Computed values

crystal & system & theory & remark & result \\
\hline
unsupported (101) nanosheet comprising 8 cationic layers of orthorhombic Pca21-HfO$_{2}$ & polar direction c, strained -3% along both in-plane directions, compensating ions added per 34 Å² cell: 1 OH⁻ on the positive side, 1 H⁺ on the negative side & r2SCAN+rVV10 & not checked against measurements & distance between cation planes 1 and 2, counting from the positively polarised side 1.715 Å; distance between cation planes 2 and 3, counting from the positively polarised side 1.841 Å; distance between cation planes 3 and 4, counting from the positively polarised side 1.866 Å; distance between cation planes 4 and 5, counting from the positively polarised side 1.864 Å; distance between cation planes 5 and 6, counting from the positively polarised side 1.839 Å; distance between cation planes 6 and 7, counting from the positively polarised side 1.945 Å \\
α-cristobalite SiO2(101) with 4.9 Si-H per nm² & surface O atom (bonded to 2 Si; 0.4 Å below the surface's top heavy atom; one of 16 alike) & PBEsol ΔSCF on r2SCAN+rVV10 geometries & its lab check passed, but had no case like this & O 1s CEBE (vs. vacuum, calibrated to one measured line) 537.78 eV; ΔBE(O 1s) vs. the substrate peak 0.07 eV \\